First-principles data

GaInSb2Se2Te4 [Pm] by r²SCAN+D3(BJ) → DOS near EF (about ±0.2 eV) 0.133 states/eV per atom